DFT results

compound & space group & theory & magnetization M [Bohr magnetons per atom] \\
\hline
TiTa$_{4}$Se$_{8}$ & P6$_{3}$/mmc & r²SCAN & 0.06 \\
RbKCuF4 & Cmcm & r²SCAN & 0.14 \\
Rb$_{2}$TlNpF$_{8}$ & I$\bar{4}$m2 & r²SCAN & 0.17 \\
CoRu2Ir9 & P4/mmm & r²SCAN & 0.00 \\
Ba$_{14}$SrIr & Imm2 & r²SCAN & 0.01 \\
YZrGa & I4/mmm & r²SCAN & 0.00 \\
TaFe$_{2}$Rh & P4/mmm & r²SCAN & 0.96 \\
ZnMnF$_{4}$ & Cc & r2SCAN+U & 0.00 \\
Sc$_{9}$Sn$_{3}$C$_{2}$ & P$\bar{3}$m1 & r²SCAN & 0.24 \\
Ba$_{4}$YPd$_{3}$O$_{12}$ & R$\bar{3}$m & r²SCAN & 0.05 \\
LaScNi10 & Pmmm & r²SCAN & 0.31 \\
CrAs2 & C2/m & r²SCAN & 0.00 \\